First-principles data

* HfTi2Nb3C3N3 (Cm): MACE-MPA-0 (machine-learned potential) (remark: doubtful: the cell and its end members may not have kept one structure) energy of mixing from HfTi2Nb3N6 and HfTi2Nb3C6 in the C2/m structure -54.02 meV/atom
* inverse Heusler Mn2CoSi (F-43m), (110) surface, 4.0 Å film: DFT-LDA work function 4.0 eV
* ordered Mg$_{0.5}$Zn$_{0.5}$Te$_{0.125}$Se$_{0.875}$ (Pm, monoclinic): DFT (PBEsol) electron effective mass 0.12 m_e
* ReCoB(100) slab (Pnma, orthorhombic), 8.3 Å film: DFT (PBEsol) surface energy 3.8 J/m2
* SnSi3Ge4 (Cm), neutral Si-on-Ge antisite (site 2 of 4), 32-atom cell, from the pure elements: DFT (r2SCAN) (remark: doubtful: it includes the strain energy of another functional's geometry) formation energy 0.1 eV
* NbMoS2Se2 (P3m1), As substituting for S (next to 3 Mo), under -0.8% of biaxial strain in the (0001) plane, 1 in 8: PBE+D3(BJ) (remark: doubtful) density of states within about 0.4 eV of the Fermi level 0.511 states/eV per atom
* theta-tantalum(III) nitride(11$\bar{2}$0) slab, 7.3 Å film: SevenNet-l3i5 (machine-learned potential) surface energy 2.6 J/m2
* NiPtF6 (R-3), neutral H interstitial, 32-atom cell, from the pure elements: DFT (PBEsol) formation energy 0.2 eV